CoRuAcO<sub>6</sub> (P-31c); PBEsol; V/N 12.9 Å³ per atom
Cd<sub>2</sub>Ti<sub>6</sub>P (P-62m); r2SCAN; ρ<sub>calc</sub> 5.767 g cm⁻³; mean nearest-neighbor separation 2.629 Å; lattice parameter a 7.410 Å; c lattice constant 3.288 Å; average of the 9 shortest interatomic distances from the Cd site 2.865 Å
gahnite (Al<sub>2</sub>ZnO<sub>4</sub>), +0.5% uniaxial strain parallel to [110]; HSE06; calculated VBM–CBM gap 5.91 eV
KS<sub>3</sub> (C2); HSE06 (remark: doubtful: it includes the strain energy of another functional's geometry); formation energy from the elements -0.52 eV per atom
ordered AlP<sub>0.5</sub>As<sub>0.5</sub> (P-4m2), constrained to the Ga<sub>2</sub>PAs lattice; GW (G0W0 from PBE); calculated smallest direct gap 2.090 eV
HfV2WO10 (P4); mTASK; median of the optical transition energies 6.363 eV
NiFeCaSi<sub>2</sub> (F222); r2SCAN+rVV10; V/N 14.9 Å³ per atom
CrAsSiO (Pmmn), ↑↓↑↓ spin order; PBEsol; mean nearest-neighbor separation 2.247 Å
Pt<sub>3</sub>Na<sub>2</sub>O<sub>4</sub> (Immm); HSE06; calculated VBM–CBM gap 1.67 eV
HfPtO4 (Cmmm), started as Cmmm; vdW-DF-cx (remark: doubtful: it includes the strain energy of another functional's geometry); formation energy from the elements -2.15 eV per atom
Pt<sub>3</sub>Fe<sub>2</sub>Mn<sub>5</sub> (P4/mmm), constrained to the Mn<sub>5</sub>Fe<sub>2</sub>Ni<sub>3</sub> lattice; OFR2; calculated VBM–CBM gap 0.00 eV
MoNb<sub>7</sub> (P4/mmm); MS-B86bl; density of states within about 0.2 eV of the Fermi energy 1.293 states/eV per atom